| Formula | Space group | Functional | Remark | Formation energy [eV/atom] |
|---|---|---|---|---|
| MgIr2Al3 | P4/mmm | r2SCAN meta-GGA | - | -0.66 |
| ordered Zn₀.₄Mg₀.₆Te | I4̄m2 | GGA-PBEsol | - | -0.64 |
| ordered InAlTe₁.₅S₁.₅ | Cm | PBEsol+D3(BJ) | doubtful: it includes the strain energy of another functional's geometry | -0.46 |
| Cd₂Zn₄S₅Se | R3m | vdW-DF3-opt1 | - | -0.77 |
| ordered CaC₂N₂Se₁.₅S₀.₅ | P1 | BLYP | doubtful: it includes the strain energy of another functional's geometry | -0.47 |
| CsClF₂ | C2/m | GGA-PBEsol | - | -1.76 |
| VMoPd | P4/nmm | optB88-vdW | doubtful: it includes the strain energy of another functional's geometry | -0.14 |
| VMo2 | I4/mmm | RPA@r²SCAN | - | -0.11 |
| Sc₅GaN₆ | P2/m | LAK | doubtful: it includes the strain energy of another functional's geometry | -1.75 |
| ZrSnPtS₄Se₂ | Cm | r²SCAN+rVV10 | - | -0.89 |
| Ti₃VAl₂C₂ | P3m1 | PET-OMat-S (machine-learned potential) | - | -0.69 |
| Hg₆S₂Te₃Se | Cm | DFT-LDA | doubtful: it includes the strain energy of another functional's geometry | -0.16 |